{"formula": "a free-standing (001) film of 6 cation layers cut from polar orthorhombic (Pca21) HfO2", "case": "polar axis c, 1×2 cell, with 2 × (OH⁻ added on the positive face and H⁺ added on the negative face), doped with 2 Lu for Hf and 1 O vacancy per 52 Å² cell, dopants in the outermost cation layer at the polarization's positive face", "xc": "r2SCAN+rVV10", "remark": "not checked against measurements; includes a lasting rearrangement of the host; sensitive to the arrangement of H; the k-mesh can miss a band edge; 4f levels left out", "ionization potential (IP) on the positive-polarization side [eV]": 6.64, "ionization potential (IP) of the negative polar face [eV]": 5.65, "electron affinity (positive polarization face) [eV]": 2.64, "electron affinity (negative polarization face) [eV]": 1.65, "computed bandgap (counting any surface states) [eV]": 4.00}
{"formula": "4H-SiC", "case": "Si on the C site complexed with interstitial H (Si(C)–Hᵢ), 4H, charge state 0, S = 1/2, hexagonal C site, approximately Cs symmetry", "xc": "DD-PBE0 on HSE06 geometries", "remark": "this charge is never the stable one", "total spin population on the C atoms [electrons]": 0.23, "total spin population on the H atoms [electrons]": 0.25, "total spin population on the Si atoms [electrons]": 0.52}
{"formula": "SiO2", "sg": "P3121", "case": "α-quartz structure, in tension along [2-1-13], other stresses relaxed", "xc": "DFT (PBEsol)", "remark": "the indices depend on the axes' setting, which may be turned 180° about c from the usual one", "tensile Cauchy stress σ at a strain of 1% [GPa]": 0.89, "tensile Cauchy stress σ at a strain of 2.5% [GPa]": 2.17, "tensile Cauchy stress σ at a strain of 3.8% [GPa]": 3.15, "tensile Cauchy stress σ at a strain of 5% [GPa]": 4.07, "tensile Cauchy stress σ at a strain of 5.6% [GPa]": 4.45, "tensile Cauchy stress σ at a strain of 6.2% [GPa]": 4.67}
{"formula": "TiO₂:Al,H (rutile, 1 Al_Ti + 1 H_i in 8 f.u.)", "case": "lowest in energy of the configurations sampled, zero-stress P1 structure, undistorted rutile axes a ≤ b, monodomain at 0 K with strain held fixed", "xc": "DFT-LDA", "remark": "the same calculation in r2SCAN+rVV10 missed its lab check; undoped rutile TiO2 comes out much too soft", "minimum eigenvalue of the total (electronic + ionic) dielectric tensor": 73.1, "intermediate principal static dielectric constant": 122, "largest principal static dielectric constant": 162}
{"formula": "bare W(110)", "case": "reaction Hf(NMe2)4 → C8H23HfN4* + H* (by C-H scission; Hf(NMe2)4 = tetrakis(dimethylamido)hafnium) at a full inhibitor layer of methoxytrimethylsilane (bound by SiMe3(OMe) → SiC4H11O* + ½ H2; 2.7 per nm²), less one molecule per cell,, 1.48 nm² cell", "xc": "rev-vdW-DF2//r2SCAN+rVV10", "remark": "not checked against measurements; its electronic state is in doubt", "activation barrier from the adsorbed state [eV]": 0.74}
{"formula": "gas-phase dissociative electron attachment e⁻ + AlMe2(NCO) → AlMe(NCO) + CH3⁻", "xc": "PBE0-D3(BJ)//ωB97X-D3(BJ)", "remark": "not checked against measurements", "thermochemical reaction threshold ΔE(0 K) [eV]": 3.50}
{"formula": "Si", "case": "C at a substitutional site complexed with interstitial Co (C(Si)–Coᵢ), charge 0, spin 1/2, about C2v symmetry, nucleus: Si with 4 Si at 2.35 to 2.40 Å and 1 Co at 2.50 Å, 2.5 Å from the atom with the most spin", "xc": "r2SCAN on HSE06 geometries", "remark": "the isotropic part lacks core polarization", "isotropic part of the ²⁹Si hyperfine tensor [MHz]": -1.68, "axial spin-dipolar term b of the ²⁹Si A-tensor (A∥ = a_iso + 2b) [MHz]": 1.33}
{"formula": "P21/c-Hf₀.₅Zr₀.₅O₂", "case": "εxx = εyy = -1% referred to the polar phase's (001) plane, this phase's own lowest-energy orientation, one SQS realization, Hf₁₆Zr₁₆O₆₄", "xc": "r2SCAN+rVV10", "mean Bader net atomic charge on hafnium [e]": 2.72, "mean Bader net atomic charge on zirconium [e]": 2.68, "mean Bader net atomic charge on oxygen [e]": -1.35}
{"formula": "HfZrO4", "sg": "P-1", "case": "H on O's site, an ordered alloy, on the 2i site with 1 Hf + 2 Zr + 1 O neighbours at a mean 2.20 Å", "xc": "DD-RSH-CAM", "remark": "the carriers may be the host's own; a charge may not be stable; this method missed its lab check on levels", "emission FWHM at 300 K for hole capture in charge state 0 [eV]": 0.65}
{"formula": "bcc-Fe Σ17(334) STGB ([11̄0] tilt axis)", "xc": "r2SCAN meta-GGA", "remark": "r2SCAN probably overstates its magnetism", "shortest Fe–Fe interatomic distance [angstrom]": 2.23}
{"formula": "H-covered Si(001)-2×1", "case": "reaction SnCl2(g) + H* → SnHCl2* (insertion in a surface bond) at a surface Ge atom next to Si, 2.36 nm² cell", "xc": "r2SCAN+rVV10", "ZPE correction to the activation energy relative to the adsorbed state [eV]": -0.04, "zero-point energy correction to the transition-state energy relative to the separated reactants [eV]": -0.04, "ZPE correction to the pre-reaction adsorption energy [eV]": 0.00, "zero-point correction to the reaction energy (from the separated reactants to the product) [eV]": 0.01}
{"formula": "tetragonal (P42/nmc) Hf0.5Zr0.5O2 with La on 12.5% of the cation sites, Ti on 6.25% of the cation sites and compensating vacancies on 3.12% of the O sites", "case": "stress-free, one quasi-random Hf13Zr13La4Ti2O62 cell", "xc": "r2SCAN+rVV10", "remark": "the tetragonal cell is distorted, and is tetragonal only on average", "La effective coordination number": 7.8, "mean bond distance of La to its bonded neighbours [angstrom]": 2.441, "Hf effective coordination number": 6.5, "mean bond distance of Hf to its bonded neighbours [angstrom]": 2.131, "Zr effective coordination number": 6.8, "mean bond distance of Zr to its bonded neighbours [angstrom]": 2.157}
{"formula": "gaseous W(N2)", "case": "name: (dinitrogen)tungsten", "xc": "binary-encounter-Bethe (BEB) theory on Hartree-Fock orbitals with an ωB97M-V threshold", "remark": "not checked against measurements; its ionization threshold is unsure; Hartree-Fock's electronic state may differ from DFT's; a ground state's spin is unsure", "electron-impact ionization rate constant (Maxwellian EEDF, Te = 2 eV) [m³/s]": 1.1e-15, "electron-impact ionization rate constant (Maxwellian EEDF, Te = 3 eV) [m³/s]": 5.5e-15, "electron-impact ionization rate constant (Maxwellian EEDF, Te = 5 eV) [m³/s]": 2.3e-14, "electron-impact ionization rate constant (Maxwellian EEDF, Te = 10 eV) [m³/s]": 8.3e-14}
{"formula": "rutile SnO2", "sg": "P42/mnm", "case": "interstitial O, in its lowest form at each charge", "xc": "r2SCAN meta-GGA", "remark": "the supercell may bias an open shell's anisotropy; not checked against measurements", "minimum principal component of the elastic dipole tensor, charge state +1, Fermi level at the valence band maximum (positive for expansion) [eV]": -3.0, "P2 (principal elastic dipole components ordered P1 ≤ P2 ≤ P3, positive = expansive), q = +1, EF = E_VBM [eV]": 13.8, "P_max(q = +1, EF = E_VBM), largest eigenvalue of the elastic dipole tensor (positive = expansion) [eV]": 22.9}
{"formula": "GaN", "case": "substitutional P impurity at the Ga site (P(Ga)), defect charge of +2", "xc": "DFT (PBEsol)", "on-site force constant of P along the softest direction [eV/Å²]": 34.6, "on-site force constant of P along the intermediate principal axis [eV/Å²]": 35.7, "P self-force constant along the stiffest principal axis [eV/Å²]": 35.7}
{"formula": "an As dangling bond (backed by two Ga and one Al) near the interface of Al2O3 on As-terminated GaAs(001)", "case": "1.0 Å into the GaAs from interface 2, the lower As-terminated (001) face of GaAs against Al2O3, total charge 0, reaction: As-H → bare As + H in a nearby bond", "xc": "HSE06 + transition-state theory with a kT/h prefactor", "remark": "one path at one site in one model; the bonds that change differ from those named; not checked against measurements", "order of magnitude, log10(k/s⁻¹), of the forward rate with zero-point vibrational energy correction at 125 °C": -7.3, "order of magnitude, log10(k/s⁻¹), of the forward rate with zero-point vibrational energy correction at 400 °C": 1.2}